Simulation summary

the reaction P(CH3)3* → P(CH3)2* + CH3* on Al/Cu-terminated η2-CuAl(001) (axes b < c < a); optB88-vdW//rev-vdW-DF2 (remark: not checked against measurements); reaction energy (each species adsorbed separately): -0.68 eV
C on O's site with added H near the interface of amorphous HfO2 on amorphous InGaZnO4, 3.7 Å into the amorphous InGaZnO4 from interface 2; r2SCAN (remark: one site in one model; one charge is only metastable; the passivant doesn't stay bonded at the defect; includes a wider rearrangement of the stack; its depth differs with its charge; the same calculation in HSE06 missed its lab check); transition level above valence band of amorphous InGaZnO4 (+5/+3): 2.73 eV
niobium carbide (NbC) [Fm-3m, No. 225], Mg in solid solution, chemical potentials bounded by the elemental phases or spontaneous vacancy formation, competing compounds not considered; r2SCAN (remark: this method missed its lab check; this route is in doubt); equilibrium activation energy of diffusion by Nb vacancies, from its most stable site (Nb-rich): 8.15 eV; equilibrium activation energy of diffusion by Nb vacancies, from its most stable site (C-rich): 8.08 eV
a single Ni adatom at an A step (with a square microfacet) of Mg(0001); r²SCAN+rVV10 (remark: this method missed its lab check on metal adatoms; the adatom is metastable, as it's lower once it enters or rearranges the surface); adsorption energy at the step's foot, from the free atom (negative if bound): -3.858 eV
gas-phase ligand exchange InCl3 + Si(CH3)3(N(CH3)2) → In(N(CH3)2)Cl2 + SiCl(CH3)3; ωB97X-D3(BJ); reaction entropy at 298 K and 1 bar: 1.4 J/(mol K); zero-point contribution to the reaction enthalpy: -0.7 kJ/mol
zinc oxide (ZnO), As on the O site, spin magnetic moments of 2 and 1 μB in charge states +1 and 0, respectively; DD-r²SCAN (remark: such values missed their lab check); vertical emission energy if radiative (electron capture at charge +1): 0.87 eV; vertical photoionization energy (electron release from charge 0): 2.27 eV; vertical emission energy if radiative (hole capture at charge 0): 1.08 eV; vertical photoionization energy (hole release from charge +1): 2.48 eV
hafnon (hafnium silicate), complex of Y on the Hf site and B on the Si site, charge -1, spin 1/2, about Cs symmetry, nucleus: O with 1 B at 1.48 Å, 1 Hf at 2.20 Å and 1 Y at 2.44 Å, with the most spin; r²SCAN on HSE06 geometries (remark: the sign means little, as η is near 1); quadrupole coupling eQVzz/h of ¹⁷O: 8.51 MHz
gallium nitride (GaN), complex of a N vacancy and Mn on the Ga site, charge +1, spin 2, about Cs symmetry, nucleus: Ga with 4 N at 1.94 to 1.98 Å, 3.25 Å from the atom with the most spin; PBEsol on HSE06 geometries (remark: the isotropic part lacks core polarization); isotropic ⁶⁹Ga hyperfine coupling a: 22.8 MHz; axial ⁶⁹Ga hyperfine coupling b (A∥ = a + 2b): 1.22 MHz
amorphous indium gallium oxide with an atomic In:Ga ratio of 1:5, Ga atom (bonded to 4 O; 3.74 Å from the defect) at interstitial H (charge +1; as a hydroxyl; nearest metals Ga at 2.3 Å, Ga at 2.5 Å, Ga at 2.6 Å, Ga at 3.0 Å and Ga at 3.2 Å); r2SCAN (remark: not checked against measurements; a learned potential made the glass; without the cell's charged background, about 0.2 eV higher per unit of positive charge; with the core hole its sign may differ); initial-state Ga 1s binding-energy shift (relative to its element's mean in the defect-free film): 0.09 eV; initial-state Ga 1s binding-energy shift (relative to the same atom without the defect): 0.13 eV
Ga₇AlAs₈ [F-43m, No. 216], K on the Al site, chemically ordered alloy; HSE06; distance from the K atom to its nearest neighbour, As (charge 0): 2.82 Å; displacement of the K atom from the lattice site (charge 0): 1.10 Å; distance from the K atom to its nearest neighbour, As (charge -1): 2.80 Å; displacement of the K atom from the lattice site (charge -1): 1.02 Å; distance from the K atom to its nearest neighbour, As (charge -2): 2.87 Å; displacement of the K atom from the lattice site (charge -2): 0.98 Å
gaseous AuCl(C2H4), name: chloro(ethylene)gold; binary-encounter-Bethe (BEB) theory on G0W0 levels//ωB97X-D3(BJ) (remark: not checked against measurements); total electron-impact ionization cross section at 70 eV: 15.6 Å²; total electron-impact ionization cross section at 100 eV: 15.1 Å²; total electron-impact ionization cross section at 200 eV: 12.1 Å²; total electron-impact ionization cross section at 500 eV: 7.13 Å²; total electron-impact ionization cross section at 1000 eV: 4.33 Å²
one Nb atom on a free-standing trigonal-prismatic (1H) MoTe₂ monolayer missing one Te atom from its upper face; RPBE on r²SCAN+rVV10 geometries (remark: the same calculation in r2SCAN+rVV10 missed its lab check; the top is a crossing of two electronic states); energy relative to the free atom (at the transition state for passing through): -1.48 eV; energy relative to an adatom on the pristine sheet (at the transition state for passing through): 0.22 eV
interstitial Ga in amorphous W₃₉Si₂₃N₃₈, atom relaxed after insertion at the largest voids, unweighted mean over sites; r2SCAN (remark: not checked against measurements; a learned potential made the glass; the glass settled further at some sites); solution energy (against bulk Ga): 0.10 eV
C [Fd-3m], N on C's site next to Si on C's site, charge 0, spin 1/2, about Cs symmetry, nucleus: C with 3 C at 1.48 to 1.49 Å, with the most spin; r²SCAN on HSE06 geometries (remark: in a test radical the isotropic part was over 25% off the all-electron value); isotropic ¹³C hyperfine coupling a: 222 MHz; axial ¹³C hyperfine coupling b (A∥ = a + 2b): 71.9 MHz
gas-phase reaction Ir(hfac)(CO)₂ + H₂O → IrH(hfac)(OH)(CO)₂, hfac: hexafluoroacetylacetonate; ωB97X-D3(BJ); Hirshfeld charge on the Ir in the first reactant: 0.10 e; O-H distance (reacting bond in the second reactant): 0.96 Å; O-H Mayer bond order (reacting bond in the second reactant): 1.00; Hirshfeld charge on the O in the second reactant: -0.33 e
aqueous oxidation of the Si-P bond of SiH2(OH)-PH2 (a cluster model of phosphorus-doped silicon) by ClO⁻, 1 M etchant plus 3 more explicit water molecules, one-step oxidation channel, not the lowest channel identified; DLPNO-CCSD(T)/CBS//B3LYP-D4 plus ωB97M-V/SMD solvation (remark: this method missed its lab check; only the oxidant's O transfer was searched, and its Cl transfer may be much faster); Gibbs energy barrier at 25 °C (largest rise from the reactants or any minimum reached first): 43.7 kJ/mol
Si₀.₅Ge₀.₅(100) slab with one Si-bound OH and one Ge-bound H per dimer, alternating between the two sides of the row, surface O atom (bonded to Si, and to W of the adsorbate; 0.1 Å below the adsorbate-free surface's top heavy atom) beside the adsorbed product of the step O-H* + WF6 → O-WF5* + HF, coverage = 0.82/nm2; r²SCAN on r²SCAN+rVV10 geometries (remark: one random arrangement of the alloy; the product may have lower forms; less sure, as electrons probably drifted into a level that the hole pulls down); Bader charge of O (with the core hole, counting its charge): -0.81 e
Al₇BN₈ [Cm, No. 8], Ru on the Al site, atomically ordered alloy, substitution at the 4b Wyckoff site, 4 neighbouring N atoms, average site–N distance 1.90 Å; r2SCAN (remark: this charge state isn't settled); distance from the Ru atom to its nearest neighbour, N (charge -2): 2.09 Å; displacement of the Ru atom from the lattice site (charge -2): 0.48 Å; distance from the Ru atom to its nearest neighbour, N (charge -3): 2.10 Å; displacement of the Ru atom from the lattice site (charge -3): 0.50 Å
the reaction cyclo[CH2CH2CH2CH2CH2CH2CH2CH2]* → cyclo[CH2CH2CH2CH2CH2CH2CH2CH]* + H* on Rh(100); RPBE//rev-vdW-DF2 (remark: not checked against measurements); reaction energy (each species adsorbed separately): 0.22 eV
otherwise H-covered Si(110), band of the antisymmetric Ge-H stretch of GeH3 bonded to Ge (2 modes per cell) at the reacting site after the step GeH4(g) → GeH3* + H* (at two bonded surface atoms (bare Ge and bare Ge)), 1.3 nm² cell; rev-vdW-DF2 (remark: the product may have lower forms); mean length of the stretching bonds: 1.541 Å
amorphous SiO₂ with 4.1 × 10¹⁴ OH groups/cm², reaction O-H* + O-BH2* → (O)2BH* + H2 (later ligand exchange; following O-H* + BH3 → O-BH2* + H2; the grafted B is bonded to one O and one OH of the surface), periodic cell with a 1.45 nm² cross section; transition-state theory on HSE06-D3(BJ)//r²SCAN+rVV10 with a CCSD(T) cluster correction (remark: r2SCAN+rVV10 missed its lab check on barriers; one patch of a glass that a learned potential made); log10 of the rate constant of crossing the barrier in s⁻¹ (100 °C): -2.2; log10 of the rate constant of crossing the barrier in s⁻¹ (200 °C): 1.0; log10 of the rate constant of crossing the barrier in s⁻¹ (300 °C): 3.1; log10 of the rate constant of crossing the barrier in s⁻¹ (400 °C): 4.5
dissociation of adsorbed SiH₃N(CH₃)₂ into SiH₂N(CH₃)₂* and H* on Si-terminated CoSi₂(111) bearing 1.3 ⁱPr-amd per nm², 1.49 nm² cell, iPr-amd: N,N'-diisopropylacetamidinate; RPBE//rev-vdW-DF2 (remark: any barrier to entering the layer is left out); energy of the transition state relative to the gas-phase reactant: 2.24 eV
β-gallium oxide, complex of C on the O site and Be on the Ga site, charge 0, spin 1/2, on the Ga site with 4 O at a mean 1.84 Å and the O site with 3 Ga at a mean 1.87 Å, about C1 symmetry, nucleus: O with 1 Be at 1.67 Å and 3 Ga at 2.00 to 2.09 Å, 2.8 Å from the atom with the most spin; HSE06 (remark: this charge is never the stable one); net p spin on the atom (in its PAW sphere): 0.019 electrons
AsH3 adsorbed on bare GaAs(110), coverage 0.74 per nm², intact; rev-vdW-DF2//r²SCAN+rVV10 (remark: the same calculation in r2SCAN+rVV10 missed its lab check); adsorption energy (negative if bound): -0.50 eV